Calculated properties

Mg2ZnO3 (#164) by DFT (r2SCAN) → shear modulus 104 GPa, Young's modulus 261 GPa
GdTiMoO6 (Pna21) by r²SCAN+U → shear modulus 87 GPa, Young's modulus 225 GPa
ZnSc12N13 (#87) by DFT (r2SCAN) → shear modulus 145 GPa, Young's modulus 354 GPa
TiSnO3 (#182) by DFT (r2SCAN) → shear modulus 23 GPa, Young's modulus 57 GPa
Ag6GeO4(SO4) (#141) by DFT (r2SCAN) → shear modulus 21 GPa, Young's modulus 59 GPa
Ca2Ti3O8 (#166) by r²SCAN+rVV10 → shear modulus 69 GPa, Young's modulus 179 GPa
LiSc(TeO3)2 (#146) by r²SCAN+D4 → shear modulus 22 GPa, Young's modulus 54 GPa
Li16Cu5Al11 (#217) by DFT (r2SCAN) → shear modulus 41 GPa, Young's modulus 98 GPa